Simulation summary

Compound & Symmetry & System & Method & Remark & Result \\
\hline
PtS$_{2}$Se$_{2}$Ti & #10 & - & PBE+D3(BJ) & - & density 6.521 g/cc; mean NN distance 2.456 Å; cell length a 5.680 Å; length of lattice vector b 3.544 Å; lattice parameter c 5.898 Å; lattice parameter β (conventional cell) 94.19 degrees \\
MnSe$_{2}$Zn & #12 & +2% biaxial strain in the (001) plane & PBEsol+U & - & maximum site-projected spin moment 4.485 μB \\
Ga$_{4}$S$_{2}$SeTe & #160 & - & PBE+D3(BJ) & - & effective mass of electrons 0.14 m0 \\
niobium nitride & #186 & - & PW91 & - & N(E) within ~0.2 eV of E$_{F}$ 0.294 states/eV per atom; mean Fermi speed 3.108 10⁵ m/s \\
GeSi$_{3}$ & #12 & - & r2SCAN & - & average nearest-neighbor distance at the 4-coordinate Ge site 2.409 Å \\
O$_{6}$Si$_{2}$Ti & #21 & +0.75% biaxial strain in the (001) plane & r2SCAN & doubtful & effective mass of electrons 3.65 m0 \\
Cs$_{2}$I$_{6}$MnNi & #164 & - & PBE & - & maximum site-projected spin moment 4.302 μB \\
BaCuP & #194 & - & PW91 & - & N(E) within ~0.2 eV of E$_{F}$ 0.184 states/eV per atom \\
GeInScTe$_{4}$ & #119 & - & rev-vdW-DF2 & - & N(E) within ~0.2 eV of E$_{F}$ 0.375 states/eV per atom \\
herzenbergite (tin monosulfide) & - & +1.2% biaxial strain in the (100) plane & LDA & - & elastic strain energy 1.921 meV per atom; avg. in-plane stress (+ = tension) 1.079 GPa \\
Al$_{3}$As$_{3}$Ga$_{2}$P$_{2}$ & #44 & - & GW (G0W0 from PBE) & - & calculated bandgap energy 2.0 eV \\
ReSO$_{6}$ & I4/mmm & at 7.5 gigapascals & PET-OMAD-S (machine-learned potential) & - & volume per atom 11 Å³ per atom \\
CuGa$_{2}$GeN$_{4}$ & #187 & - & PBEsol & - & density 6.324 g/cc; mean NN distance 1.911 Å; cell length a 3.239 Å; lattice parameter c 9.583 Å; average nearest-neighbor distance at the 5-coordinate Ge site 1.972 Å \\
C$_{5}$Hf$_{2}$Si$_{3}$ & #156 & +3% biaxial strain in the (11-20) plane & PBEsol & - & lowest zone-center optical phonon frequency (negative if imaginary) 11.33 1/cm \\
AlIn$_{3}$Sb$_{4}$ & #25 & +0.75% biaxial strain in the (100) plane & PBEsol & - & elastic strain energy 0.691 meV per atom; avg. in-plane stress (+ = tension) 0.611 GPa \\
Cd$_{4}$Pb$_{4}$S$_{7}$Se & #8 & - & PBE & doubtful: it includes the strain energy of another functional's geometry & formation enthalpy -0.5 eV/atom \\